DFT results

formula & system & method & remark & result \\
\hline
bare TiN(100) & bis(tert-butylimido)bis(dimethylamido)molybdenum adsorbed on a full inhibitor layer of pyridine (bound by pyridine → C5H4N* + ½ H2; 4.5 per nm²), 1.78 nm² cell & transition-state theory on r²SCAN+rVV10 & not checked against measurements; with estimated vibrations & log10 of the rate constant of molecular desorption in s⁻¹ (150 °C) 12.6 \\
a-SiO2 (4.1 OH/nm²) & tetrakis(tert-butoxo)hafnium adsorbed on a full inhibitor layer of butylphosphonic acid (bound by BuPO3H2 + OH* → PC4H10O3* + H2O; 3.4 per nm²), less one molecule per cell,, 1.45 nm² cell & transition-state theory on r²SCAN+rVV10 & not checked against measurements; one patch of a glass that a learned potential made; the slab has a lower form; with estimated vibrations & log10 of the rate constant of molecular desorption in s⁻¹ (150 °C) 12.1 \\
W (110), bare & tetrakis(dimethylamido)hafnium adsorbed on a full inhibitor layer of 3-hexyne (bound by hexyne → C6H9* + ½ H2; 3.4 per nm²), 1.48 nm² cell & transition-state theory on r²SCAN+rVV10 & not checked against measurements; with estimated vibrations & log10 of the rate constant of molecular desorption in s⁻¹ (150 °C) 11.6 \\
a-Si3N4 surface bearing 4.3 NH2 groups and 4.3 NH groups per nm² & tricarbonyl(trimethylenemethane)ruthenium adsorbed on a full inhibitor layer of benzenethiol (bound by PhSH + NH2* → C6H5S* + NH3; 3.4 per nm²), less one molecule per cell,, 1.16 nm² cell & transition-state theory on ωB97M-V//r²SCAN+rVV10 & not checked against measurements; one patch of a glass that a learned potential made; the slab has a lower form; with estimated vibrations & log10 of the rate constant of molecular desorption in s⁻¹ (150 °C) 11.6; log10 of the rate constant of molecular desorption in s⁻¹ (250 °C) 12.8 \\
Ru (0001), bare & (cyclopentadienyl)tris(dimethylamido)hafnium adsorbed on a full inhibitor layer of butylphosphonic acid (bound by BuPO3H2 → PC4H10O3* + ½ H2; 5.7 per nm²), less one molecule per cell,, 1.57 nm² cell & transition-state theory on r²SCAN+rVV10 & not checked against measurements; the reference layer relaxed to a lower form; with estimated vibrations & log10 of the rate constant of molecular desorption in s⁻¹ (150 °C) 12.9 \\
a-HfO2 (6.7 OH/nm²) & bis(cyclopentadienyl)dimethylhafnium adsorbed on a full inhibitor layer of acetylacetone (enol) (bound by Hacac + OH* → C5H7O2* + H2O; 3.3 per nm²), less one molecule per cell,, 1.19 nm² cell & transition-state theory on rev-vdW-DF2//r²SCAN+rVV10 & not checked against measurements; one patch of a glass that a learned potential made; with estimated vibrations & log10 of the rate constant of molecular desorption in s⁻¹ (150 °C) 12.7 \\
Si(100)-(2×1):H with one H per dimer atom & (dimethylamino)trimethylsilane adsorbed, 1.18 nm² cell & transition-state theory on rev-vdW-DF2//r²SCAN+rVV10 & not checked against measurements & log10 of the rate constant of molecular desorption in s⁻¹ (150 °C) 12.8 \\
bare Mo(110) & HfCl4 adsorbed on a full inhibitor layer of (dimethylamino)trimethylsilane (bound by SiMe3(NMe2) → SiC5H14N* + ½ H2; 2.0 per nm²), 1.54 nm² cell & transition-state theory on r²SCAN+rVV10 & not checked against measurements; it binds more strongly between the inhibitors; with estimated vibrations & log10 of the rate constant of molecular desorption in s⁻¹ (150 °C) 12.3 \\
amorphous Al2O3 with 7.2 OH per nm² & H2 adsorbed on a full inhibitor layer of methanesulfonic acid (bound by MeSO3H + OH* → CH3SO3* + H2O; 3.6 per nm²), 1.11 nm² cell & transition-state theory on optB88-vdW//r²SCAN+rVV10 & r2SCAN+rVV10 missed its lab check on layers' densities and losses; one patch of a glass that a learned potential made; the reference surface relaxed to a lower form; the slab has a lower form & log10 of the rate constant of molecular desorption in s⁻¹ (150 °C) 12.7; log10 of the rate constant of molecular desorption in s⁻¹ (250 °C) 12.7; log10 of the rate constant of molecular desorption in s⁻¹ (350 °C) 12.7; log10 of the rate constant of molecular desorption in s⁻¹ (450 °C) 12.7 \\
Cu (111), bare & tetrakis(dimethylamido)hafnium adsorbed on a full inhibitor layer of hexanethiol (bound by HexSH → C6H13S* + ½ H2; 6.1 per nm²), 1.48 nm² cell & transition-state theory on optB88-vdW//r²SCAN+rVV10 & not checked against measurements; with estimated vibrations & log10 of the rate constant of molecular desorption in s⁻¹ (150 °C) 12.9 \\